Computed values

## diamond-cubic Ge, Va_Ge-In_Ge pair, at the measured lattice, charge 0, spin 1/2, about C2h symmetry, nucleus: Ge with 4 Ge at 2.45 to 2.46 Å, 8.22 Å from the atom with the most spin, mean of 2 alike
PBEsol on HSE06 geometries results
remark: probably depends on the cell's size; sensitive to the k-mesh; the isotropic part lacks core polarization
isotropic ⁷³Ge hyperfine coupling a: -4.66 MHz
axial ⁷³Ge hyperfine coupling b (A∥ = a + 2b): -0.16 MHz